| Compound | Symmetry | Functional | Remark | Formation energy [eV/atom] |
|---|---|---|---|---|
| KNaTeBr₄Cl₂ | C2 | DFT-r2SCAN | - | -1.26 |
| TaTiNb4Si4 | P4/m | DFT-r2SCAN | - | -0.76 |
| Ti₆ReMoNi₄ | I4/mmm | DFT-HSE06 | - | -0.34 |
| TiSn₂Se₆ | C2/m | r²SCAN+rVV10 | - | -0.68 |
| IrRhPt₄Al₄ | C2/m | DFT-HSE06 | - | -1.02 |
| La2Fe2O3S2 | I4/mmm | DFT-HSE06 | - | -2.39 |
| ordered Ba₂BO₃Br₀.₅Cl₀.₅ | P3m1 | MACE-MPA-0 (machine-learned potential) | - | -2.88 |
| Tl₂PBi | I4̄2d | DFT-PBEsol | - | 0.24 |
| NaSnP | R3m | DFT-r2SCAN | - | -0.37 |
| GaAlO3 | P21/m | DFT-HSE06 | - | -2.49 |
| CaScCuTe₃ | Cmcm | PET-OMAD-S (machine-learned potential) | - | -1.07 |
| ordered HgS₀.₅Se₀.₂₅Te₀.₂₅ | C2/m | r²SCAN+SOC | doubtful: it includes the strain energy of another functional's geometry | -0.08 |
| NaRbO2 | Imm2 | DFT-HSE06 | - | -0.97 |
| Y₅InN₆ | P2/m | DFT-r2SCAN | - | -1.63 |
| chalcopyrite CuBSe₂ | - | DFT-PBEsol | - | -0.13 |
| CaRh₃Sn₂ | P6mm | SOGGA | - | -0.56 |
| YTiS | P4/nmm | DFT-HSE06 | - | -1.40 |
| Sr₂AgSb | R3̄m | TM | - | -0.66 |
| MgCdInBi | Pmmm | vdW-DF-C09 | - | -0.05 |
| MgZrNi₂ | Amm2 | WC | doubtful: it includes the strain energy of another functional's geometry | -0.25 |
| Sr₂CN₂F₂ | P3̄m1 | WC | - | -2.20 |
| BaPtCuGe2 | I-4m2 | optPBE-vdW | - | -0.54 |
| Al4GaN4As | Imm2 | PET-MAD-S 1.6 (machine-learned potential) | - | -1.05 |
| Ta₂CuCS₂ | P3m1 | DFT (LDA) | doubtful: it includes the strain energy of another functional's geometry | -0.85 |